{"compound": "LiPdGa2", "space_group": "Fm-3m", "system": "r2SCAN structure", "method": "PBEsol", "mean Fermi velocity [×10⁵ m/s]": 11.4}
{"compound": "Ni₃In₂S₂", "space_group": "R-3m", "system": "r2SCAN structure", "method": "HSE06", "mean Fermi velocity [×10⁵ m/s]": 7.38}
{"compound": "LaNi9Si2", "space_group": "I41/amd", "system": "r2SCAN structure", "method": "r2SCAN with spin–orbit coupling", "mean Fermi velocity [×10⁵ m/s]": 2.88}
{"compound": "Ni3ZnB2", "space_group": "C2/m", "system": "r2SCAN structure, axes b < c < a", "method": "PBEsol", "mean Fermi velocity [×10⁵ m/s]": 4.11}
{"compound": "LaPdAs", "space_group": "P63/mmc", "system": "r2SCAN structure", "method": "HSE06", "remark": "its Fermi surface is small, so slight doping could change this greatly", "mean Fermi velocity [×10⁵ m/s]": 4.32}
{"compound": "half-Heusler MgCuSb", "space_group": "F-43m", "system": "r2SCAN structure", "method": "LAK", "mean Fermi velocity [×10⁵ m/s]": 6.56}
{"compound": "Pt₅CdP", "space_group": "P4/mmm", "system": "r2SCAN structure", "method": "r2SCAN", "mean Fermi velocity [×10⁵ m/s]": 6.09}
{"compound": "K₂SnBi", "space_group": "Pbcm", "system": "r2SCAN structure, axes c < a < b", "method": "HSE06", "remark": "without dispersion, so weakly bound layers or chains may lie too far apart; this method found a gap on its coarse mesh, which may be false", "mean Fermi velocity [×10⁵ m/s]": 8.94}
{"compound": "Zr₅AlPb₃", "space_group": "P6₃/mcm", "system": "r2SCAN structure", "method": "LAK", "mean Fermi velocity [×10⁵ m/s]": 3.48}
{"compound": "B32 LiGa", "system": "r2SCAN structure", "method": "PBEsol", "mean Fermi velocity [×10⁵ m/s]": 7.30}
{"compound": "NbIrSi", "space_group": "Pnma", "system": "r2SCAN structure, axes b < a < c", "method": "LAK", "mean Fermi velocity [×10⁵ m/s]": 3.39}
{"compound": "CsCl-type LaTl", "space_group": "Pm-3m", "system": "r2SCAN structure", "method": "LAK", "mean Fermi velocity [×10⁵ m/s]": 6.67}
{"compound": "ZrCo₃B₂", "space_group": "R-3m", "system": "r2SCAN structure", "method": "HSE06", "mean Fermi velocity [×10⁵ m/s]": 5.21}
{"compound": "CaIn", "space_group": "Pm-3m", "system": "r2SCAN structure", "method": "HSE06", "remark": "the lattice has imaginary phonons at 295 K in one or more functionals", "mean Fermi velocity [×10⁵ m/s]": 11.6}
{"compound": "Pd₅HgSe", "space_group": "P4/mmm", "system": "r2SCAN structure", "method": "r2SCAN", "mean Fermi velocity [×10⁵ m/s]": 4.78}
{"compound": "ZrGeSb", "space_group": "P4/nmm", "system": "r2SCAN structure", "method": "r2SCAN with spin–orbit coupling", "mean Fermi velocity [×10⁵ m/s]": 7.25}
{"compound": "tetragonal CaSi₂", "system": "r2SCAN structure", "method": "HSE06", "mean Fermi velocity [×10⁵ m/s]": 8.45}
{"compound": "Zr₆PtSb₂", "space_group": "P-62m", "system": "r2SCAN structure", "method": "PBEsol", "mean Fermi velocity [×10⁵ m/s]": 3.49}
{"compound": "CaAg₂", "space_group": "Imma", "system": "r2SCAN structure, axes a < b < c", "method": "HSE06", "mean Fermi velocity [×10⁵ m/s]": 9.87}
{"compound": "LaNiIn₄", "space_group": "Cmcm", "system": "r2SCAN structure, axes a < c < b", "method": "LAK", "mean Fermi velocity [×10⁵ m/s]": 6.90}
{"compound": "KAu₄Sn₆", "space_group": "Fddd", "system": "r2SCAN structure, axes a < b < c", "method": "r2SCAN", "mean Fermi velocity [×10⁵ m/s]": 7.06}
{"compound": "Pt₅TlSi", "space_group": "P4/mmm", "system": "r2SCAN structure", "method": "LAK", "mean Fermi velocity [×10⁵ m/s]": 6.44}
{"compound": "BaRh₂Si₂", "space_group": "P2₁/c", "system": "r2SCAN structure, axes b < c < a", "method": "r2SCAN with spin–orbit coupling", "mean Fermi velocity [×10⁵ m/s]": 3.69}
{"compound": "half-Heusler MgAuSn", "system": "r2SCAN structure", "method": "PBEsol", "mean Fermi velocity [×10⁵ m/s]": 10.7}
{"compound": "Li₂AgPb", "space_group": "F-43m", "system": "r2SCAN structure", "method": "HSE06", "mean Fermi velocity [×10⁵ m/s]": 11.7}
{"compound": "YPd₂Ga", "space_group": "Pnma", "system": "r2SCAN structure, axes c < b < a", "method": "PBEsol", "mean Fermi velocity [×10⁵ m/s]": 4.03}
{"compound": "BaSn₅", "space_group": "P6/mmm", "system": "r2SCAN structure", "method": "r2SCAN", "mean Fermi velocity [×10⁵ m/s]": 11.3}
{"compound": "YRh3Si2", "space_group": "Imma", "system": "r2SCAN structure, axes c < a < b", "method": "PBEsol", "mean Fermi velocity [×10⁵ m/s]": 5.40}
{"compound": "cubic Laves phase NbBe₂", "system": "r2SCAN structure", "method": "r2SCAN", "mean Fermi velocity [×10⁵ m/s]": 3.40}
{"compound": "Hf5GaSn3", "space_group": "P63/mcm", "system": "r2SCAN structure", "method": "LAK", "mean Fermi velocity [×10⁵ m/s]": 4.29}
{"compound": "L12 Mg3In", "space_group": "Pm-3m", "system": "r2SCAN structure", "method": "PBEsol", "mean Fermi velocity [×10⁵ m/s]": 11.7}
{"compound": "SrAuCd", "space_group": "Pnma", "system": "r2SCAN structure, axes b < a < c", "method": "LAK", "mean Fermi velocity [×10⁵ m/s]": 6.21}